Simulation summary

hexagonal Cu3NiY4Si4 (No. 187) by DFT (r2SCAN) => E_f -0.76 eV atom⁻¹
tetragonal AgPdMg (No. 99) by DFT (r2SCAN) => E_f -0.41 eV atom⁻¹
Zn6SnO8 (Fm-3m) by DFT (r2SCAN) => E_f -1.54 eV atom⁻¹
AgLa2O4 (I4/mmm) by DFT (r2SCAN) => E_f -2.73 eV atom⁻¹
chalcopyrite copper indium selenide by r2SCAN+rVV10 => E_f -0.54 eV atom⁻¹; vs measured: formation enthalpy -200 kJ/mol, or -0.52 eV/atom
orthorhombic Lu2LiS3 (No. 71) by DFT (r2SCAN) => E_f -2.10 eV atom⁻¹
tetragonal IrBaN (No. 131) by r2SCAN+D3 => E_f -0.67 eV atom⁻¹
hexagonal HgNa3 (No. 194) by r2SCAN+rVV10 => E_f -0.11 eV atom⁻¹; vs measured: HgNa3 (phase not stated): formation enthalpy -11 kcal/mol (298 K)
tetragonal Al2Pt2Ba (No. 139) by DFT (r2SCAN) => E_f -1.00 eV atom⁻¹
monoclinic NbLaBa2O6 (No. 12) by hybrid DFT (HSE06) => E_f -3.11 eV atom⁻¹
Sr(OH)2 (P-3m1) by r2SCAN+rVV10 => E_f -1.99 eV atom⁻¹; vs measured: Sr(OH)2 (Pnma): formation enthalpy -959 kJ/mol (298 K)
BaPdO2 (Cmcm) by DFT (r2SCAN) => E_f -1.80 eV atom⁻¹
hexagonal Co3ScB2 (No. 191), no spin by DFT (r2SCAN) => E_f -0.45 eV atom⁻¹
rhombohedral BiLuBa2O6 (No. 148) by hybrid DFT (HSE06) => E_f -2.46 eV atom⁻¹
cubic PaCeBaKO6 (No. 216) by r2SCAN+rVV10 => E_f -3.42 eV atom⁻¹
orthorhombic RuTcMg2B2 (No. 22) by DFT (r2SCAN) => E_f -0.17 eV atom⁻¹
trigonal Al8CdAg (No. 164) by DFT (r2SCAN) => E_f 0.02 eV atom⁻¹
orthorhombic zinc diphosphide (No. 33) by r2SCANh => E_f -0.34 eV atom⁻¹; vs measured: ZnP2 (phase not stated): formation enthalpy -24.3 kcal/mol (298 K)
cubic SnRu2Li (No. 225) by DFT (r2SCAN) => E_f 0.06 eV atom⁻¹
orthorhombic Cr2YH6 (No. 51) by DFT (PBEsol) => E_f -0.28 eV atom⁻¹
NaPaKr2Cl6 (P-3m1) by r2SCAN+rVV10 => E_f -1.74 eV atom⁻¹
triclinic TaMg5O3N3 (No. 1) by DFT (r2SCAN) => E_f -2.11 eV atom⁻¹
monoclinic ZrGe2O6 (No. 5) by DFT (r2SCAN) => E_f -2.31 eV atom⁻¹
KCu3Se2 (C2/m) by r2SCAN+rVV10 => E_f -0.51 eV atom⁻¹
cubic Pd2MgY (No. 225) by DFT (PBEsol) => E_f -0.78 eV atom⁻¹
K2Mg2(SO4)3 (P213) by DFT (r2SCAN) => E_f -2.12 eV atom⁻¹
hexagonal IrSc6Te2 (No. 189) by DFT (r2SCAN) => E_f -0.91 eV atom⁻¹
orthorhombic K5SbS4Cl2 (No. 38) by r2SCAN+rVV10 => E_f -1.43 eV atom⁻¹
monoclinic polonium(II) bromide (No. 14) by r2SCAN+rVV10 => E_f -0.37 eV atom⁻¹
tetragonal OsIrO4 (No. 109) by DFT (r2SCAN) => E_f -1.02 eV atom⁻¹
Ag2SiAs2 (I-42d) by DFT (r2SCAN) => E_f -0.01 eV atom⁻¹
monoclinic K3Si3B2O10Cl (No. 5) by DFT (r2SCAN) => E_f -2.71 eV atom⁻¹